Formula, Space group, Case, Theory, Remark, Result
"Si(100)-(2×1), with one F on each dimer atom", -, "etch step (*Si)2(*SiF)SiF + H2O(g) → (*Si)2SiF(OH) + *SiHF (H2O breaking the Si-Si dimer bond), 1.18 nm² cell", HSE06-D3(BJ)//r²SCAN+rVV10 with a ωB97M-V cluster correction, r2SCAN+rVV10 missed its lab check on barriers, E(TS) − E(adsorbed reactants) 1.22 eV
zinc-blende GaP, F-43m, "As on P's site next to a vacancy of P, in the lowest form on its migration path", HSE06, not checked against measurements, "lowest principal elastic dipole moment at charge +1 and EF = Ev (positive sign: defect expands the lattice) -7.2 eV; intermediate principal component of the defect elastic dipole in charge state +1, Fermi energy at the valence-band maximum, positive for a defect that expands the host 1.7 eV; most positive principal value of the elastic dipole tensor for charge state +1, Fermi level pinned at the VBM (positive for an expansive defect) 3.2 eV"
InGaZnO4, P2/m, "W on In's site next to a vacancy of Zn, Ga and Zn ordered in rows, charge 0, spin 1/2, on the In site with 6 O at a mean 2.19 Å, about C1 symmetry, nucleus: Zn with 5 O at 1.96 to 2.18 Å, 3.19 Å from the atom with the most spin", PBEsol on HSE06 geometries, sensitive to the k-mesh, ⁶⁷Zn electric quadrupole coupling e²qQ/h 14.7 MHz; integrated spin magnetization in the atom's Voronoi volume 0.011 electrons
amorphous indium zinc oxide with an atomic In:Zn ratio of 5:1, -, "O atom (neighbours In at 1.99 Å (which has 4 O), In at 2.15 Å (5 O), In at 2.21 Å (5 O); 1.94 Å from the defect) at an O vacancy (charge +2; the missing O was bonded to 3 In; nearest metals In at 1.9 Å, In at 2.0 Å, In at 2.2 Å, In at 3.7 Å and In at 3.9 Å)", r²SCAN ΔSCF, "not checked against measurements; a learned potential made the glass; without the cell's charged background, about 0.2 eV higher per unit of positive charge", O 1s binding energy relative to the average for oxygen in the defect-free film 0.35 eV
Rh (rhodium), Fm-3m, "shear plane (110), shear direction [1-10], remaining stresses zero", RPBE, past the first instability in r2SCAN, τ_true(γ = 17.5%) 15.7 GPa; τ_true(γ = 21%) 16.8 GPa; τ_true(γ = 22.5%) 16.9 GPa; τ_true(γ = 24.5%) 16.7 GPa; τ_true(γ = 28%) 14.5 GPa
IrSi (iridium monosilicide), Pnma, "self-supporting film (orientation (101), thickness 1.66 nm), atomic layers: 24, termination: Ir on Si (both faces), unrelaxed first interlayer spacing: 0.21 Å, temperature: 300 K, current direction: [10-1]", PBEsol on rescaled r²SCAN geometries, not checked against measurements; functionals differ widely on its moments, ballistic Landauer conductance per unit width at μ − EF = -0.2 eV 7.11 G₀/nm; ballistic Landauer conductance per unit width at μ − EF = -0.1 eV 6.08 G₀/nm; ballistic Landauer conductance per unit width at μ − EF = +0.1 eV 4.60 G₀/nm; ballistic Landauer conductance per unit width at μ − EF = +0.2 eV 4.52 G₀/nm
"clean Si(001)-2×1, strained by +1.5% in its plane", -, "neutral S atom on Si's site, 2.44 nm² cell", RPBE//r²SCAN+rVV10, "r2SCAN+rVV10 missed its lab check; includes a rearrangement of the surface; its electronic state is in doubt; may include the trapping of the dopant's carrier; the reference's carrier lies at the surface, so it depends on that one's depth", "energy change on moving the atom from the ninth to the second layer -1.12 eV; ΔE_seg (L9 → L3, trough site between dimer rows), <0 favourable -0.24 eV; segregation energy from layer 9 to layer 4 (beneath a dimer row), negative if favorable -1.69 eV"
"monolayer of MoS2, then modified (added F: 5.7 per nm²)", -, "recoil ejection of MoF6S2 from the surface, kick along the outward normal to the group MoF6S2 as a whole, which has 1 Mo-S bond to the surface and whose Mo lies 2.59 Å below the highest atom, 1.40 nm² cell at 0 K", HSE06 on r²SCAN geometries, not checked against measurements, unrelaxed removal energy of neutral MoF6S2 (all atoms fixed) 0.40 eV
P63mc phase of GaN incorporating 2.7×10²¹ Ca atoms per cm³ in place of 6.25% of its Ga atoms, -, "neutral dopants in a periodic supercell, undoped r2SCAN lattice parameters, without SOC", TASK on r²SCAN geometries, not checked against measurements, "change in CBM energy due to doping, with the host atom cores as reference 0.129 eV; band-unfolding weight of the CBM state 94 %; fraction of the conduction band edge state on calcium 0.3 %; CBM spin splitting (minority − majority) 0.024 eV"
α-cristobalite SiO2(101) with 4.9 single silanols per nm², -, "reaction O-Ga(NMe2)2* + NH3 → O-Ga(NH2)(NMe2)* + HNMe2 (co-reactant's ligand exchange; following O-H* + Ga(NMe2)3 → O-Ga(NMe2)2* + HNMe2; the grafted Ga is bonded to one O and one OH of the surface), 1.63 nm² cell", HSE06-D3(BJ)//r²SCAN+rVV10, not checked against measurements; includes a rearrangement of the surface, ΔE_ads of the pre-reaction complex (negative when bound) -0.88 eV
Ti2CN, I4_1/amd, "vacancy-mediated migration of platinum, alloy with ordered site occupancy, diffusing atom at a Ti lattice site, forming a pair with a missing Ti atom", optB86b-vdW on r²SCAN geometries, the same calculation in r2SCAN missed its lab check, activation energy of diffusion at a fixed vacancy concentration 3.30 eV
HCOOH* dissociation to COOH* + H* on F/Mo(321) with 10.8 F atoms/nm², -, surface cell area 1.11 nm², RPBE//rev-vdW-DF2, -, "change in transition-state energy from the clean surface, with both energies relative to the gas 1.74 eV"